formula  case  theory  remark  segregation energy from a substitutional site in bulk Si (negative if bound) [eV]
As substituting for Si at the Σ5 (310)[001] symmetric tilt grain boundary in diamond-cubic Si  substituting for Si 0.4 Å from the boundary plane, charge +1, one solute atom per 0.94 nm²  r²SCAN  not checked against measurements; no finite-size charge correction  -0.06